Computed values

Q: What does PBEsol give for ZnCo₄Fe [C2/m]?
A: The mean distance from the Zn site to its 14 nearest neighbours is 2.641 Å.